Simulation summary

Q: What does GGA-PBEsol give for SrRh2P2 [P3_221]?
A: The formation energy is -1.04 eV atom⁻¹.

Q: What does GAM give for Ba2PSbO6 [Fm-3m] (remark: without LO-TO splitting)?
A: The maximum zone-center phonon frequency (no LO-TO splitting) is 646 cm⁻¹.

Task: estimate the PET-MAD-S 1.6 (machine-learned potential) result for ScPtGa [P-62m].
Answer: c44 64.58 GPa, Poisson's ratio (Voigt–Reuss–Hill average) 0.342, isotropic aggregate VP 4.186 km s⁻¹, aggregate shear-wave velocity VS 2.052 km s⁻¹ and Debye temperature from elastic constants 265.7 K

Task: estimate the PET-MAD-S 1.6 (machine-learned potential) result for Pb3Si5 [Pmm2].
Answer: isotropic shear modulus μ (Hill approximation) 24.65 GPa, VRH Young's modulus 64.64 GPa, ω_max(Γ) of the simulation cell 451.5 cm⁻¹, Poisson's ratio (Voigt–Reuss–Hill average) 0.311, isotropic aggregate VP 3.921 km s⁻¹ and aggregate shear-wave velocity VS 2.053 km s⁻¹

Q: What does r²SCAN give for In6GaP4As3 [R3m] (remark: without LO-TO splitting)?
A: The maximum zone-center phonon frequency (no LO-TO splitting) is 333 cm⁻¹.

Q: What does GGA-PBEsol give for La2NiCuGe2 [P-6m2]?
A: The bulk resistivity × MFP, basal plane is 17.71 10⁻¹⁶ Ω m², the (ρλ)_c is 160.8 10⁻¹⁶ Ω m², the Poisson's ratio (Voigt–Reuss–Hill average) is 0.321, the isotropic aggregate VP is 4.392 km s⁻¹, the aggregate shear-wave velocity VS is 2.254 km s⁻¹ and the Debye temperature from elastic constants is 272.6 K.

Task: estimate the r²SCAN result for NiCuIn4 [P4/mmm] (on the lattice of NiAgIn4).
Answer: room-temperature resistivity 7.5 μΩ cm

Q: What does GGA-PBEsol give for Sr2Ag3 [Immm] (on the lattice of Sr2Pd3)?
A: The mean nearest-neighbor separation is 2.827 Å and the mean first-shell distance ⟨R⟩ for the Ag site is 2.933 Å.

Task: estimate the PET-OMAD-S (machine-learned potential) result for InAl3N3Sb [Pm].
Answer: formation energy -0.52 eV atom⁻¹

Q: What does HSE give for Mg2YAg [F-43m]?
A: The formation energy is -0.20 eV atom⁻¹.

Task: estimate the HSE result for ordered Mg0.2Hg0.8S0.6Te0.4 [I-4m2].
Answer: calculated bandgap energy 0.66 eV

Q: What does r²SCAN give for Mo6IrAl [P4/mmm]?
A: The density is 10.82 g/cm^3, the mean nearest-neighbor separation is 2.711 Å, the lattice constant a is 4.260 Å, the cell parameter along the c axis is 6.723 Å and the mean distance between the aluminum site and the 12 closest atoms is 2.810 Å.

Q: What does GGA-PBEsol give for Ba2SrCl6 [P-62m] (+1.5% shear strain between [1-100] and [0001])?
A: The static dielectric constant κ is 10.2.

Q: What does GGA-PBEsol give for YSi2NbO8 [I-4m2]?
A: The isotropically averaged refractive index n(λ → ∞) is 2.123 and the signed birefringence (nε − nω) is 0.090.

Task: estimate the r²SCAN result for ordered In0.8Al0.2P0.2As0.8 [Imm2] (+1% uniaxial strain along [100]) (remark: without LO-TO splitting).
Answer: maximum zone-center phonon frequency (no LO-TO splitting) 349 cm⁻¹

Q: What does r²SCAN give for CsAuZnSe2 [Cmme] (+1.12% shear strain between [001] and [100])?
A: The mean nearest-neighbor separation is 2.715 Å, the min. Cs–1NN distance is 3.754 Å and the longest Cs bond length in the first coordination shell is 3.814 Å.

Task: estimate the GGA-PBEsol result for CaNiSe2 [Cmcm].
Answer: DOS within ~0.2 eV of EF 0.505 states/eV per atom

Q: What does OFR2 give for Cu2SiTe3 [Imm2]?
A: The DOS within ~0.2 eV of EF is 0.136 states/eV per atom.

Q: What does HSE give for MoV2TaC4 [R3m]?
A: The calculated bandgap energy is 0.00 eV.

Task: estimate the LDA result for Ga3AlAs4 [Amm2].
Answer: V/N 22.2 Å3/atom

Q: What does optB86b-vdW give for BaCu2GaS4 [I-42m]?
A: The DOS within ~0.2 eV of EF is 0.484 states/eV per atom.

Q: What does r²SCAN give for TaVPd10 [C2/m]?
A: The min. optical phonon freq. at Γ (imag. as negative) is 73.46 cm⁻¹.

Task: estimate the SCAN+rVV10 result for ordered Cs1.5Li1.5Bi [R-3m].
Answer: directional harmonic mean hole mass ⟨1/mh*⟩⁻¹ 1.212 m_e

Task: estimate the r²SCAN result for Gd3GaO6 [R3].
Answer: magnetic moment 2.10 Bohr magnetons per atom